Within PET-OMAD-S (machine-learned potential), hexagonal TaTi2AlB8 (space group P6/mmm) is found to have a volume per atom of 8.5 Å^3/atom. Within HSE06+D3(BJ), ScBiSe2Cl2 (space group Cm) is found to have an average electron effective mass of 0.55 m_e. Within DFT-HSE06, tetragonal SrLa2Te2F4 (space group I4/mmm) is found to have a frequency of the lowest Γ-point optical mode (negative values denote imaginary frequencies) of 62.49 cm^-1. Within DFT-r2SCAN, tetragonal CaZrPd2 (space group P4/mmm) is found to have a mean density of states in a window of roughly ±0.2 eV centred on EF of 0.610 states/eV per atom, a directionally averaged bare plasma frequency of 4.646 eV, an in-plane Drude plasma frequency of 4.975 eV, a Drude plasma energy ħω_p along the c axis of 3.904 eV, a direction-averaged resistivity scaling figure of merit (ρ0λ) of 12.66 10⁻¹⁶ Ω m² and a resistivity–mean free path product in the basal plane of 11.61 10⁻¹⁶ Ω m².